Simulation summary

C54-TiSi$_2$, +2% biaxial strain in the (001) plane by LDA -> distance from titanium to the furthest atom in its first coordination sphere 2.777 Å, relative change in the (001) interplanar spacing -0.630 %
TiPtSi2 (P21/m), +0.75% biaxial strain in the (001) plane by PBEsol -> distance from titanium to the furthest atom in its first coordination sphere 2.978 Å, relative change in the (001) interplanar spacing -0.756 %